With DFT-HSE06, we obtain for full-Heusler Fe2TiGe (Fm-3m, no. 225) a computed band gap of 1.8 eV.